Computed values

Q: What does r2SCAN+rVV10 give for TaGe (space group F-43m)?
A: The mean density of states in a window of roughly ±0.2 eV centred on E_F is 0.678 states/eV per atom and the Fermi-surface average of v_F is 4.412 10⁵ m/s.

Task: estimate the DFT-PBE result for O4 Ta1 V1 (space group Cmmm).
Answer: mean density of states in a window of roughly ±0.2 eV centred on E_F 0.517 states/eV per atom, spin polarization near the Fermi level 94.59 % and maximum site-projected spin moment 1.755 Bohr magnetons

Q: What does DFT-r2SCAN give for C1 N4 Ti4 V1 (space group Immm)?
A: The mean density of states in a window of roughly ±0.2 eV centred on E_F is 0.459 states/eV per atom.

Q: What does DFT-PBE give for Pd2GeSi (space group P21/m) (+4.5% shear strain between [001] and [100])?
A: The mean density of states in a window of roughly ±0.2 eV centred on E_F is 0.297 states/eV per atom.

Q: What does DFT-PBE give for O6 Ru1 Sn1 Sr2 (space group I4/m) ((100)-plane biaxial strain: +0.5%) (remark: not the ground state)?
A: The mean density of states in a window of roughly ±0.2 eV centred on E_F is 0.430 states/eV per atom, the spin polarization near the Fermi level is -99.57 %, the maximum site-projected spin moment is 1.414 Bohr magnetons, the strain-induced change in total energy is 0.483 meV atom⁻¹ and the average in-plane stress (tensile positive) is 1.248 GPa.

Q: What does DFT (LDA) give for Cd1 Hg3 S2 Te2 (space group P4/mmm) (at 6 GPa)?
A: The mean density of states in a window of roughly ±0.2 eV centred on E_F is 0.387 states/eV per atom.

Q: What does DFT-PBEsol give for Ge4AlInN2 (space group P-6m2)?
A: The mean density of states in a window of roughly ±0.2 eV centred on E_F is 0.322 states/eV per atom.

Q: What does DFT-PBEsol give for C4 Ta2 Ti1 V1 (space group P2/m) ((010)-plane biaxial strain: +2%)?
A: The mean density of states in a window of roughly ±0.2 eV centred on E_F is 0.398 states/eV per atom, the strain-induced change in total energy is 16.00 meV atom⁻¹ and the average in-plane stress (tensile positive) is 12.60 GPa.

Q: What does DFT-PBE give for Ge2 Ni1 Pt1 (space group Pmn21) (-1% [010] uniaxial strain)?
A: The mean density of states in a window of roughly ±0.2 eV centred on E_F is 0.327 states/eV per atom.

Q: What does DFT-PBEsol give for Ge1 Pd1 W1 (space group P4/nmm)?
A: The mean density of states in a window of roughly ±0.2 eV centred on E_F is 0.598 states/eV per atom.

Task: estimate the DFT-PBE result for MnP-type NiSi (at 10 GPa).
Answer: mean density of states in a window of roughly ±0.2 eV centred on E_F 0.255 states/eV per atom

Task: estimate the DFT-r2SCAN result for Al1 Au1 Se2 (space group P3m1).
Answer: mean density of states in a window of roughly ±0.2 eV centred on E_F 0.178 states/eV per atom and Fermi-surface average of v_F 2.665 10⁵ m/s

Q: What does DFT-PBE give for Nb1 Sn2 Tl1 (space group P63mc) (same cell size and shape as TlNbGe2)?
A: The mean density of states in a window of roughly ±0.2 eV centred on E_F is 0.816 states/eV per atom.

Q: What does TPSS give for Nb2AsP (space group Imm2) (+1.6% biaxial strain in the (001) plane) (remark: doubtful)?
A: The mean density of states in a window of roughly ±0.2 eV centred on E_F is 0.166 states/eV per atom and the Fermi-surface average of v_F is 3.250 10⁵ m/s.

Task: estimate the DFT-r2SCAN result for ordered Pd2Ge0.5Si0.5 (space group C2/m) (at 6 GPa).
Answer: mean density of states in a window of roughly ±0.2 eV centred on E_F 0.340 states/eV per atom

Q: What does DFT-PBEsol give for B2 CuZr ((111)-plane biaxial strain: +2%) (remark: doubtful: the average over energy may be far from the value at the Fermi level itself, and can even change the other way)?
A: The mean density of states in a window of roughly ±0.2 eV centred on E_F is 1.399 states/eV per atom.

Task: estimate the PW91 result for Cd1 Se2 Sn1 (space group P4mm).
Answer: mean density of states in a window of roughly ±0.2 eV centred on E_F 0.187 states/eV per atom and Fermi-surface average of v_F 4.660 10⁵ m/s

Q: What does LAK give for N5 Nb1 Ti4 (space group C2/m) (+2% (010) biaxial strain, out-of-plane dimension fixed)?
A: The mean density of states in a window of roughly ±0.2 eV centred on E_F is 0.437 states/eV per atom.

Q: What does DFT-r2SCAN give for omega-phase Ti?
A: The mean density of states in a window of roughly ±0.2 eV centred on E_F is 0.780 states/eV per atom and the Fermi-surface average of v_F is 2.514 10⁵ m/s.

Task: estimate the DFT-PBEsol result for HfZrTiN3 (space group Imm2) (-0.8% uniaxial strain along [100]).
Answer: mean density of states in a window of roughly ±0.2 eV centred on E_F 0.383 states/eV per atom, strain-induced change in total energy 0.854 meV atom⁻¹ and uniaxial tensile stress (negative in compression) -3.132 GPa

Q: What does LAK give for Ca2TiTaO6 (space group P4/mmm)?
A: The mean density of states in a window of roughly ±0.2 eV centred on E_F is 0.225 states/eV per atom.

Q: What does DFT (LDA) give for a sheet of Cr1 Se2 (uniaxial strain of +4% in the sheet plane, transverse to the shortest primitive vector)?
A: The mean density of states in a window of roughly ±0.2 eV centred on E_F is 0.875 states/eV per atom, the spin polarization near the Fermi level is 88.12 %, the maximum site-projected spin moment is 2.289 Bohr magnetons, the strain-induced change in total energy is 8.474 meV atom⁻¹ and the σ_2D (uniaxial, tensile positive) is 1.986 N/m.

Task: estimate the DFT-PBEsol result for L10 NiFe (+3% (100) biaxial strain, out-of-plane dimension fixed).
Answer: mean density of states in a window of roughly ±0.2 eV centred on E_F 0.660 states/eV per atom, Fermi-surface average of v_F 4.518 10⁵ m/s, spin polarization near the Fermi level -44.67 %, maximum site-projected spin moment 2.628 Bohr magnetons, strain-induced change in total energy 28.80 meV atom⁻¹ and average in-plane stress (tensile positive) 13.51 GPa
When unstrained Fe0.5Ni0.5 (alloy, Fm-3m) is measured, the ordered moment is 2.54 μB (single crystal, for Fe, 300 K, disordered, neutron scattering).

Task: estimate the rSCAN result for a sheet of Au1 Ga1 S1 Se1.
Answer: mean density of states in a window of roughly ±0.2 eV centred on E_F 0.572 states/eV per atom

Task: estimate the DFT-PBE result for Nb2 P3 Ta1 (space group I4/mmm).
Answer: mean density of states in a window of roughly ±0.2 eV centred on E_F 0.771 states/eV per atom

Q: What does DFT-PBEsol give for F1 Li2 (space group P-3m1) (same cell size and shape as Ag2F)?
A: The mean density of states in a window of roughly ±0.2 eV centred on E_F is 0.136 states/eV per atom, the elastic constant C11 is 59.62 GPa, the elastic constant C12 is 15.11 GPa, the elastic constant C13 is -13.21 GPa, the elastic constant C33 is 41.69 GPa and the elastic constant C44 is -1.07 GPa.

Task: estimate the DFT-PBEsol result for B4 Fe2 Ni1 Pt1 (space group Pm) ((001)-plane biaxial strain: -2%).
Answer: mean density of states in a window of roughly ±0.2 eV centred on E_F 0.392 states/eV per atom, spin polarization near the Fermi level -38.44 %, maximum site-projected spin moment 0.738 Bohr magnetons, strain-induced change in total energy 6.558 meV atom⁻¹ and average in-plane stress (tensile positive) -6.441 GPa

Q: What does DFT (LDA) give for Ni1 P4 Pb3 (space group I-42m) ((100)-plane biaxial strain: +2%)?
A: The mean density of states in a window of roughly ±0.2 eV centred on E_F is 0.202 states/eV per atom, the strain-induced change in total energy is 4.612 meV atom⁻¹ and the average in-plane stress (tensile positive) is 1.546 GPa.

Q: What does LDA (VWN) give for Re1 S1 Te1 (space group P-6m2)?
A: The mean density of states in a window of roughly ±0.2 eV centred on E_F is 0.851 states/eV per atom.

Q: What does DFT-PBE give for N2 Nb1 Ru2 (space group R3m) (remark: doubtful: the cell's symmetry or starting geometry may have kept it from a lower structure)?
A: The mean density of states in a window of roughly ±0.2 eV centred on E_F is 0.617 states/eV per atom.

Task: estimate the DFT-PBEsol result for Mo1 N2 Ti1 (space group P-6m2) (+1.5% [0001] uniaxial strain).
Answer: mean density of states in a window of roughly ±0.2 eV centred on E_F 0.443 states/eV per atom

Task: estimate the DFT-r2SCAN result for Ge1 Nb2 Si5 V1 (space group I4mm) (at 3 GPa).
Answer: mean density of states in a window of roughly ±0.2 eV centred on E_F 0.321 states/eV per atom